- the reaction N2H4* → NH2NH* + H* on Mo(321) precovered with 1.8 acac per nm², 1.67 nm² cell, acac: acetylacetonate: rev-vdW-DF2 (remark: this method missed its lab check on clean surfaces' barriers; the layer has a lower arrangement that the search missed) activation energy (E_a) relative to the adsorbed reactant state 0.51 eV, E_a,rev (from separately adsorbed products) 1.78 eV
- the reaction Ru(CH2CHCHCH2)(PhEt)* → Ru(PhEt)* + CH2CHCHCH2* on Ru(0001) precovered with 7.5 H per nm², 1.59 nm² cell, PhEt: ethylbenzene: r²SCAN+rVV10//rev-vdW-DF2 (remark: the same calculation in rev-vdW-DF2 missed its lab check on clean surfaces' barriers; a bond is so stretched that an adsorbate may be little more than its pieces; the barrier may be far too high, as the path may not begin at the reactant's lowest pose; DFT didn't follow the whole path) activation energy (E_a) relative to the adsorbed reactant state 1.08 eV
- dissociation of adsorbed RuH(PF₃)₂ into adsorbed Ru(PF₃)₂ and H on the Al/Ru-terminated RuAl(110) surface: r²SCAN+rVV10//rev-vdW-DF2 (remark: the same calculation in rev-vdW-DF2 missed its lab check; the saddle has no imaginary mode on a rigid slab; the slab's lower magnetic state isn't used) activation energy (E_a) relative to the adsorbed reactant state 0.04 eV
- the reaction PFO* → PO* + F* on Pt(111): RPBE//rev-vdW-DF2 activation energy (E_a) relative to the adsorbed reactant state 1.03 eV
- reaction WBr₅* → WBr₄* + Br* on Si-terminated tetragonal WSi₂(112) precovered with 3.2 N(CH₃)₂ per nm², simulation cell of 1.24 nm² in the surface plane: r²SCAN+rVV10//rev-vdW-DF2 (remark: the same calculation in rev-vdW-DF2 missed its lab check on clean surfaces' barriers; the barrier may be too high, as the path starts above the reactants' lowest state; the surface itself rearranges; the layer rearranges into a higher form than its reference, and a lower one may exist) activation energy (E_a) relative to the adsorbed reactant state 0.57 eV, transition-state energy referenced to the vapor-phase reactant -1.39 eV, transition-state energy relative to that on the clean surface, both referenced to the gas phase 2.27 eV
- N₂H₄* → NH₂NH* + H* on Ir(111) precovered with 2.9 CH₂CHCH₂/nm², simulation cell of 1.03 nm² in the surface plane: r²SCAN+rVV10//rev-vdW-DF2 (remark: the same calculation in rev-vdW-DF2 missed its lab check on clean surfaces' barriers) activation energy (E_a) relative to the adsorbed reactant state 0.62 eV, transition-state energy relative to that on the clean surface, both referenced to the gas phase 0.55 eV
- reaction H2* → 2 H* on Al/Ir-terminated IrAl(110) precovered with 3.9 Al per nm², simulation cell of 1.02 nm² in the surface plane: RPBE//rev-vdW-DF2 activation energy (E_a) relative to the adsorbed reactant state 1.31 eV, E_a,rev (from separately adsorbed products) 2.56 eV, transition-state energy referenced to the vapor-phase reactant 1.32 eV
- the reaction CH3CH* → CH3C* + H* on Al/Cu-terminated θ-CuAl2(101): rev-vdW-DF2 (remark: this method missed its lab check) activation energy (E_a) relative to the adsorbed reactant state 1.15 eV
- step AlCl₃* → AlCl₂* + Cl* on Cp-precovered NiAl(110) (Al/Ni termination, 3.7 Cp nm⁻²), simulation cell of 1.64 nm² in the surface plane: r²SCAN+rVV10//rev-vdW-DF2 (remark: the same calculation in rev-vdW-DF2 missed its lab check on clean surfaces' barriers; an adsorbed state may be short-lived; the saddle has no imaginary mode on a rigid slab) activation energy (E_a) relative to the adsorbed reactant state 1.06 eV
- transfer of one fluorine atom from RhF₆* to the surface, leaving RhF₅*, on Al/Rh-terminated RhAl(110) with Rh preadsorbed at an areal density of 15.8 nm⁻², simulation cell of 1.01 nm² in the surface plane: RPBE//rev-vdW-DF2 (remark: the surface itself rearranges; the program warned about an electronic state) activation energy (E_a) relative to the adsorbed reactant state 0.68 eV
- reaction Al(N(CH₃)₂)F* → AlF* + N(CH₃)₂* on Al-terminated D023-ZrAl₃(110): rev-vdW-DF2 (remark: this method missed its lab check) activation energy (E_a) relative to the adsorbed reactant state 0.88 eV
- CF₃C(O)CC(CF)O* fragmentation step giving CF₃C(O)CCO* + CF* on an Rh(100) slab: rev-vdW-DF2 (remark: this method missed its lab check) activation energy (E_a) relative to the adsorbed reactant state 0.87 eV
- SiH₂I₂* → SiHI₂* + H* step on Ni/Si-terminated NiSi(111) carrying 1.9 preadsorbed N,N'-dimethylacetamidinate (Me-amd) ligands per nm², 1.54 nm² cell, Me-amd: N,N'-dimethylacetamidinate: RPBE//rev-vdW-DF2 (remark: a pose with a barely broken bond is lower; an adsorbed state may be short-lived; it may split as it lands; the layer rearranges into a higher form than its reference, and a lower one may exist; the search may have missed a lower arrangement of the layer; getting through the layer probably has a higher barrier; only an estimate, as no saddle converged; the reactant is unbound in this method, so this means little) activation energy (E_a) relative to the adsorbed reactant state 0.59 eV
- SiFCH₃* → CH₃* + SiF* on the Si-terminated HfSi(210) surface (b < c < a): RPBE//rev-vdW-DF2 activation energy (E_a) relative to the adsorbed reactant state 1.38 eV
- reaction Si2H6* → 2 SiH3* on Si-terminated IrSi(011) (axes b < a < c) precovered with 4.4 PF3 per nm², simulation cell of 1.57 nm² in the surface plane: RPBE//rev-vdW-DF2 (remark: only an estimate, as no saddle converged; further bonds break past the saddle; the reactant is unbound in this method, so this means little) activation energy (E_a) relative to the adsorbed reactant state 2.17 eV
- the reaction NiCp(NO)* → Ni(cyclo[CCHCHCHCH])(NO)* + H* on Al-terminated Ni2Al3(10-11): r²SCAN+rVV10//rev-vdW-DF2 (remark: the same calculation in rev-vdW-DF2 missed its lab check; it probably has a faster way to split; only an estimate, as no saddle converged; further bonds break past the saddle) activation energy (E_a) relative to the adsorbed reactant state 0.49 eV, transition-state energy referenced to the vapor-phase reactant -3.12 eV
- surface reaction Ta(NH)I₃(a) → TaNI₃(a) + H(a) on the N termination of ε-TaN(10-11): optB88-vdW//rev-vdW-DF2 (remark: the same calculation in rev-vdW-DF2 missed its lab check; a pose with a barely broken bond is lower; further bonds break past the saddle) activation energy (E_a) relative to the adsorbed reactant state 1.17 eV
- reaction AlH(CH3)2* → Al(CH3)2* + H* on Al-terminated γ-TiAl(110) precovered with 17.5 Al per nm², simulation cell of 1.37 nm² in the surface plane: rev-vdW-DF2 (remark: this method missed its lab check on clean surfaces' barriers; an adsorbed state may be short-lived) activation energy (E_a) relative to the adsorbed reactant state 0.54 eV, E_a,rev (from separately adsorbed products) 0.23 eV
- MoCl₄* → MoCl₃* + Cl* on the Mo/Si-terminated (110) surface of tetragonal MoSi₂: r²SCAN+rVV10//rev-vdW-DF2 (remark: the same calculation in rev-vdW-DF2 missed its lab check) activation energy (E_a) relative to the adsorbed reactant state 0.59 eV, transition-state energy referenced to the vapor-phase reactant -4.49 eV
- reaction ScCp2Cl* → Sc(cyclo[CCHCHCHCH])CpCl* + H* on Al/Sc-terminated Al3Sc(111) precovered with 3.4 CH3CH(CH2)CH3 per nm², simulation cell of 2.03 nm² in the surface plane: optB88-vdW//rev-vdW-DF2 (remark: the same calculation in rev-vdW-DF2 missed its lab check on clean surfaces' barriers) activation energy (E_a) relative to the adsorbed reactant state 1.66 eV, transition-state energy referenced to the vapor-phase reactant 0.87 eV
- the reaction TiCp2(NH)* → TiCp(NH)* + (Cp)* on N/Ti-terminated TiN(100): optB88-vdW//rev-vdW-DF2 (remark: the same calculation in rev-vdW-DF2 missed its lab check) activation energy (E_a) relative to the adsorbed reactant state 0.27 eV
- dissociation of adsorbed SiH₃N(CH₃)₂ into adsorbed SiH₂N(CH₃)₂ and H on the Si/Ti-terminated Ti₅Si₃(0001) surface: r²SCAN+rVV10//rev-vdW-DF2 (remark: the same calculation in rev-vdW-DF2 missed its lab check; run without spin, with rev-vdW-DF2's change with spin added; the program warned about an electronic state; it probably has a faster way to split) activation energy (E_a) relative to the adsorbed reactant state 0.37 eV, transition-state energy referenced to the vapor-phase reactant -2.86 eV
- Ti(CH₃)Cl₃* → Ti(CH₂)Cl₃* + H* on Si-terminated C54-TiSi₂(111) with preadsorbed N(CH₃)₂ at 3.7 nm⁻², simulation cell of 1.36 nm² in the surface plane: r²SCAN+rVV10//rev-vdW-DF2 (remark: the same calculation in rev-vdW-DF2 missed its lab check on clean surfaces' barriers; the barrier may be far too high, as the path may not begin at the reactant's lowest pose) activation energy (E_a) relative to the adsorbed reactant state 1.27 eV, transition-state energy referenced to the vapor-phase reactant 0.68 eV
- SiH₂Cl₂(ads) → SiH₂Cl(ads) + Cl(ads) on NbSi₂(10-12) (Si termination, Si precoverage 13.7 nm⁻²), simulation cell of 1.53 nm² in the surface plane: RPBE//rev-vdW-DF2 (remark: the layer has a lower arrangement that the search missed; the reactant is unbound in this method, so this means little) activation energy (E_a) relative to the adsorbed reactant state 0.83 eV
- reaction Co(iPr-amd)2* → Co(CH3CH(CH2)NC(CH3)NCH(CH3)CH3)(iPr-amd)* + H* on Co/Si-terminated CoSi(100) precovered with 3.8 I per nm², 1.56 nm² cell, iPr-amd: N,N'-diisopropylacetamidinate: rev-vdW-DF2 (remark: this method missed its lab check on clean surfaces' barriers; the barrier may be too high, as the path starts above the reactants' lowest state; the search may have missed a lower arrangement of the layer) activation energy (E_a) relative to the adsorbed reactant state 0.99 eV
- SiH₂Cl₂(ads) → SiH₂Cl(ads) + Cl(ads) on NiSi₂(111) (Si termination, Si precoverage 15.6 nm⁻²), simulation cell of 1.15 nm² in the surface plane: rev-vdW-DF2 (remark: this method missed its lab check on clean surfaces' barriers) activation energy (E_a) relative to the adsorbed reactant state 0.57 eV, transition-state energy referenced to the vapor-phase reactant 0.26 eV, transition-state energy relative to that on the clean surface, both referenced to the gas phase 0.03 eV
- the reaction SiH3CH3* → SiH2CH3* + H* on Si-terminated TaSi2(10-12) precovered with 15.7 F per nm², 1.53 nm² cell: r²SCAN+rVV10//rev-vdW-DF2 (remark: the same calculation in rev-vdW-DF2 missed its lab check on clean surfaces' barriers; the surface itself rearranges; the layer rearranges into a lower form than its reference; the layer has a lower arrangement that the search missed; counts from the reactant's rearranged layer; the search may have missed a lower arrangement of the layer; may include a further rebuilding of the surface) activation energy (E_a) relative to the adsorbed reactant state 0.46 eV
- Mo(NH₃)P(PF₃)₄* → Mo(NH₃)(PF₃)₄* + P* on the Mo/N-terminated β-Mo₂N(001) surface: r²SCAN+rVV10//rev-vdW-DF2 (remark: the same calculation in rev-vdW-DF2 missed its lab check) activation energy (E_a) relative to the adsorbed reactant state 0.86 eV
- the reaction Ni(CH2CHCH2)(Cp)* → Ni(CH2CCH2)(Cp)* + H* on Ni-terminated δ-Ni2Si(100) (axes b < a < c) precovered with 2.9 N(CH3)2 per nm², 1.05 nm² cell: optB88-vdW//rev-vdW-DF2 (remark: the same calculation in rev-vdW-DF2 missed its lab check on clean surfaces' barriers; the layer rearranges into a higher form than its reference, and a lower one may exist; an adsorbate's ring lies on the surface, and has nearly left its metal) activation energy (E_a) relative to the adsorbed reactant state 1.20 eV
- reaction Co(tmeda)Cl2* → Co(CH3N(CH2)CH2CH2N(CH3)CH3)Cl2* + H* on Co/Si-terminated CoSi2(110), tmeda: tetramethylethylenediamine: rev-vdW-DF2 (remark: this method missed its lab check) activation energy (E_a) relative to the adsorbed reactant state 1.19 eV, transition-state energy referenced to the vapor-phase reactant -1.26 eV
- dissociation of Si(CH₃)₃(OC(CH₃)(CHC(CH₃)(O)))* into Si(CH₃)₂(OC(CH₃)(CHC(CH₃)(O)))* and CH₃* on Co(0001): r²SCAN+rVV10//rev-vdW-DF2 (remark: the same calculation in rev-vdW-DF2 missed its lab check; DFT didn't follow the whole path) activation energy (E_a) relative to the adsorbed reactant state 1.26 eV, transition-state energy referenced to the vapor-phase reactant -1.03 eV
- reaction Pt(CH3)3(Cp)* → Pt(CH3)3* + (Cp)* on Si-terminated PtSi(011) (axes b < a < c) precovered with 3.8 CH3 per nm², simulation cell of 1.58 nm² in the surface plane: RPBE//rev-vdW-DF2 (remark: the barrier may be too high, as the path starts above the reactants' lowest state; the saddle has no imaginary mode on a rigid slab; further bonds break past the saddle; the reactant is unbound in this method, so this means little) activation energy (E_a) relative to the adsorbed reactant state 1.38 eV